Calculated properties

Task: estimate the HSE06+D3(BJ) result for C₁₄H₁₄N₄O₄ [P1̄].
Answer: theoretical smallest direct gap 3.181 eV

Task: estimate the B1WC result for C₃₁H₁₆Br₂N₉ [P1̄].
Answer: theoretical smallest direct gap 0.307 eV

Task: estimate the r2SCAN meta-GGA result for Ag₂AlInSTe₃ [P1].
Answer: theoretical smallest direct gap 1.109 eV

Task: estimate the HISS result for C₁₂H₁₄Cl₂N₂O₈ [P1̄].
Answer: theoretical smallest direct gap 5.317 eV

Task: estimate the DD-RSH-CAM result for the Cs-Au-Bi compound Cs₂AuBi [Cmcm] ((001) biaxial strain, ε = +3%).
Answer: theoretical smallest direct gap 1.383 eV

Task: estimate the r2SCAN+rVV10 result for PbBi₂Te₂Se₂ [P2/m] (-3% strain applied along the [100] axis).
Answer: theoretical smallest direct gap 0.498 eV

Task: estimate the HSE06 hybrid DFT result for SrZnBiF [P4/nmm] (+1.5% biaxial strain in the (001) plane).
Answer: theoretical smallest direct gap 0.356 eV, energy relative to the unstrained cell 2.872 meV/atom and mean in-plane stress, positive in tension 1.375 GPa

Task: estimate the TASK result for Cd₅Be₃S₇Te [Cm] (-2% strain applied along the [010] axis).
Answer: theoretical smallest direct gap 2.620 eV

Q: What does MN15 give for NaLiNb2S4 [P-3m1]?
A: The theoretical smallest direct gap is 3.299 eV.

Task: estimate the PBEsol0 result for Rb₂SBr₄ [I4/mmm] (+3% shear deformation between [100] and [001]).
Answer: theoretical smallest direct gap 3.875 eV

Q: What does B3LYP give for SnGe3Te4 [Pmmm] (at 2 GPa)?
A: The theoretical smallest direct gap is 0.552 eV.

Q: What does DD-r2SCANH give for tin zinc oxide (Sn₃ZnO₄) [Amm2]?
A: The theoretical smallest direct gap is 3.148 eV.

Q: What does MVS give for chalcopyrite cadmium germanium arsenide?
A: The theoretical smallest direct gap is 1.169 eV.
In the lab, it shows a band gap of 0.53 eV.

Task: estimate the HSE06 hybrid DFT result for Ga₃Al₃P₄N₂ [P3m1].
Answer: theoretical smallest direct gap 0.634 eV, shear modulus (Hill average) 59.06 GPa, Young's modulus (Hill average) 149.9 GPa, elastic constant C11 186.0 GPa, elastic constant C12 68.02 GPa and elastic constant C13 56.18 GPa

Q: What does HSE06 hybrid DFT give for pyrite-type zinc peroxide (+3% strain applied along the [111] axis)?
A: The theoretical smallest direct gap is 4.504 eV, the energy relative to the unstrained cell is 5.145 meV/atom and the uniaxial stress, positive in tension is 6.039 GPa.

Task: estimate the HSE06+D3(BJ) result for C8H6Cl4 [P-1] (on the lattice of C8H6Br4).
Answer: theoretical smallest direct gap 4.485 eV

Task: estimate the DD-r2SCANH result for Al5InP2As4 [P3m1] (-1% uniaxial strain along [1-100]).
Answer: theoretical smallest direct gap 2.240 eV

Task: estimate the HSE06 hybrid DFT result for BaSr2Ti3O9 [P4/mmm] (-0.5% biaxial strain in the (100) plane).
Answer: theoretical smallest direct gap 3.453 eV

Task: estimate the HSE06 hybrid DFT result for rhombohedral aluminium carbide [R3̄m] (+2.25% shear deformation between [0001] and [112̄0]).
Answer: theoretical smallest direct gap 2.900 eV, hole mass (harmonic mean over directions) 0.707 m_e, energy relative to the unstrained cell 2.099 meV/atom and shear stress 2.619 GPa

Q: What does mBJ give for SrPbMgH6 [P3m1]?
A: The theoretical smallest direct gap is 3.264 eV.

Q: What does HSE12 give for silver tetracyanoborate (AgBC₄N₄) [P4̄3m] ((001) biaxial strain, ε = +0.8%)?
A: The theoretical smallest direct gap is 6.657 eV and the median energy of the optical transitions is 10.37 eV.

Q: What does HSE06 hybrid DFT give for Sn₅S₂Se₂Te [R3m] ((101̄0) biaxial strain, ε = +0.8%)?
A: The theoretical smallest direct gap is 0.289 eV, the energy relative to the unstrained cell is 0.575 meV/atom and the mean in-plane stress, positive in tension is 0.430 GPa.

Q: What does revPBE0 give for C₈H₈N₂S₂ [C2/c] (at a pressure of 3 GPa)?
A: The theoretical smallest direct gap is 2.741 eV.

Q: What does HSE06 hybrid DFT give for gallium aluminum antimonide (Ga₅Al₂Sb₇) [I4̄m2] (-1.2% strain applied along the [001] axis)?
A: The theoretical smallest direct gap is 1.009 eV, the energy relative to the unstrained cell is 0.923 meV/atom and the uniaxial stress, positive in tension is -0.756 GPa.